{"formula": "cleavage of the Zr–O bond by HF in water for the ZrF3-OZr(OH)3 cluster model of ZrO2", "case": "with 3 more explicit water molecules and 1 mol dm⁻³ etchant, entering group attaches to the metal first, not the most favourable route found", "xc": "LC-ωPBE-D3(BJ)/SMD//B3LYP-D4", "remark": "this method missed its lab check; the metal has fewer neighbors than in many solids, so may react far more easily than its film; the metal may hold too few waters; ωB97M-V's barriers on metals are below measured ones; forms with a further bridge, which can be much lower, were left out", "ΔG‡(25 °C, largest rise from reactants or any earlier minimum) [kJ mol⁻¹]": 59.6}
{"formula": "Si–O bond cleavage in Si(OSiH3)3-OSiH3 (a cluster model of SiO2) by HF2⁻ in aqueous solution", "case": "3 additional explicit water molecules, 1 M etchant, associative mechanism", "xc": "LC-ωPBE-D3(BJ)/SMD//B3LYP-D4", "remark": "this method missed its lab check", "ΔG‡(25 °C, largest rise from reactants or any earlier minimum) [kJ mol⁻¹]": 62.4, "log10(k_Eyring/s⁻¹) per bond at 25 °C with 1 mol/L etchant": 1.9}
{"formula": "aqueous cleavage of the In-O bond of In(OH)2(H2O)-OZn(OH)(H2O)2 (a cluster model of an oxide of In, Ga, Zn or Sn, such as IGZO or ITO) by HCl", "case": "3 extra explicit H2O, [preassociated etchant] = 1 M, via initial coordination of the entering group to the metal", "xc": "ωB97M-V/SMD//B3LYP-D4", "remark": "this method missed its lab check; the metal has fewer neighbors than in many solids, so may react far more easily than its film; the metal may hold too few waters; ωB97M-V's barriers on metals are below measured ones; forms with a further bridge, which can be much lower, were left out", "ΔG‡(25 °C, largest rise from reactants or any earlier minimum) [kJ mol⁻¹]": 29.8, "log10 of the per-bond transition state theory rate in s⁻¹ at 25 °C with 1 M preformed etchant complex": 7.6}
{"formula": "Si–N bond-breaking reaction between HF and Si(NH2)2F-NHSiH3 (silicon nitride in the cluster approximation) under aqueous conditions", "case": "plus 3 explicit H2O, etchant conc. 1 M, proceeding associatively on a path other than the lowest found", "xc": "ωB97M-V/C-PCM//B3LYP-D4", "remark": "this method missed its lab check; ωB97M-V's Si-N barriers are far below those from measured etch rates", "ΔG‡(25 °C, largest rise from reactants or any earlier minimum) [kJ mol⁻¹]": 81.3}
{"formula": "aqueous cleavage of the Si-O bond of Si(OH)3-OAl(OH)3⁻ (a cluster model of a silicate of Al) by OH⁻", "case": "3 additional explicit water molecules, 1 M etchant, associative mechanism", "xc": "LC-ωPBE-D3(BJ)/SMD//B3LYP-D4", "remark": "this method missed its lab check; continuum solvation is poor at so high a charge; the metal has fewer neighbors than in many solids, so may react far more easily than its film; the metal may hold too few waters; forms with a further bridge, which can be much lower, were left out", "ΔG‡(25 °C, largest rise from reactants or any earlier minimum) [kJ mol⁻¹]": 81.7, "log10(k_Eyring/s⁻¹) per bond at 25 °C with 1 mol/L etchant": -1.5}
{"formula": "aqueous-phase rupture of the Ge–Si linkage in Ge(SiH3)(OH)2-SiH3, a cluster mimicking SiGe, by HF2⁻ in the presence of NH4⁺", "case": "3 additional explicit water molecules, 1 M preassociated etchant, associative pathway", "xc": "ωB97M-V/SMD//B3LYP-D4", "remark": "this method missed its lab check; ωB97M-V's barriers for Ge and SiGe are far above those from measured etch rates", "ΔG‡(25 °C, largest rise from reactants or any earlier minimum) [kJ mol⁻¹]": 135.1, "log10 of the per-bond transition state theory rate in s⁻¹ at 25 °C with 1 M preformed etchant complex": -10.9}
{"formula": "the aqueous cleavage of the Si-Si bond of Si(SiH3)(SnH3)(OH)-SiH3 (a cluster model of SiGeSn) by HF2⁻", "case": "3 further explicit waters, etchant at 1 mol/L, an alternative to the lowest path found, associative path", "xc": "ωB97M-V/SMD//B3LYP-D4", "remark": "this method missed its lab check; rough, as a constrained structure stands in for a saddle", "ΔG‡(25 °C, largest rise from reactants or any earlier minimum) [kJ mol⁻¹]": 84.9}
{"formula": "aqueous cleavage of the Zn-O bond of Zn(OH)(H2O)2-OIn(OH)2(H2O) (a cluster model of an oxide of In, Ga, Zn or Sn, such as IGZO or ITO) by oxalic acid", "case": "with 3 more explicit water molecules and 1 mol dm⁻³ etchant, entering group attaches to the metal first, not the most favourable route found", "xc": "PBE0-D3(BJ)/SMD//B3LYP-D4", "remark": "this method missed its lab check; the vibrations don't confirm a saddle; the metal has fewer neighbors than in many solids, so may react far more easily than its film; the metal may hold too few waters; ωB97M-V's barriers on metals are below measured ones; forms with a further bridge, which can be much lower, were left out", "ΔG‡(25 °C, largest rise from reactants or any earlier minimum) [kJ mol⁻¹]": 38.3}
{"formula": "aqueous cleavage of the Si-O bond of Si(OH)2-O in the ring Si(OH)2O(Si(OH)2O)3 (a cluster model of SiO2) by water", "case": "microsolvated by 3 additional waters, in pure water, associative channel", "xc": "ωB97M-V/SMD//B3LYP-D4", "remark": "this method missed its lab check", "ΔG‡(25 °C, largest rise from reactants or any earlier minimum) [kJ mol⁻¹]": 81.8, "base-10 logarithm of the per-bond Eyring rate (s⁻¹) in neat water at 25 °C": -1.5}
{"formula": "aqueous cleavage of the Sn-O bond of Sn(OH)3-OGa(OH)2(H2O) (a cluster model of an oxide of In, Ga, Zn or Sn, such as IGZO or ITO) by OH⁻", "case": "hydrolysis reaction, 3 additional explicit waters, etchant concentration 1 mol/L", "xc": "PBE0-D3(BJ)/SMD//B3LYP-D4", "remark": "this method missed its lab check; the metal has fewer neighbors than in many solids, so may react far more easily than its film; the metal may hold too few waters; ωB97M-V's barriers on metals are below measured ones; forms with a further bridge, which can be much lower, were left out", "ΔG‡(25 °C, largest rise from reactants or any earlier minimum) [kJ mol⁻¹]": 42.5, "log10(k_Eyring/s⁻¹) per bond at 25 °C with 1 mol/L etchant": 5.3}
{"formula": "the aqueous cleavage of the Si-N bond of Si(OH)3-NH2 (a cluster model of silicon nitride) by water (helped by H3PO4)", "case": "3 further explicit waters, etchant at 1 mol/L, associative path", "xc": "ωB97M-V/C-PCM//B3LYP-D4", "remark": "this method missed its lab check; ωB97M-V's Si-N barriers are far below those from measured etch rates", "Gibbs energy of activation at 25 °C taken as the largest increase from the reactants or any preceding minimum on or off the reaction path [kJ mol⁻¹]": 53.8, "log10(k_Eyring/s⁻¹) per bond at 25 °C with 1 mol/L etchant": 3.4}
{"formula": "the aqueous cleavage of the Si-Si bond of Si(SiH3)2(OH)-SiH3 (a cluster model of silicon) by HF", "case": "2 further explicit waters, etchant at 1 mol/L, an alternative to the lowest path found, associative path", "xc": "PBE0-D3(BJ)/SMD//B3LYP-D4", "remark": "this method missed its lab check", "ΔG‡(25 °C, largest rise from reactants or any earlier minimum) [kJ mol⁻¹]": 112.5}